Calculated properties

Compound & Symmetry & System & Method & Remark & Magnetic moment of Mo [μB] \\
\hline
Cu & No. 225 & solute element Mo at the (111)-oriented free surface, Mo dopant occupying a step-edge Cu lattice site, one dopant per 7.6 Å step length, non-reconstructed (332) vicinal slab, 11.7 Å terraces, close-packed B-step with a triangular microfacet & r²SCAN+rVV10 on rescaled PBEsol geometries & relaxed with another moment than this method's; a lower electronic state may be missing & 2.7 \\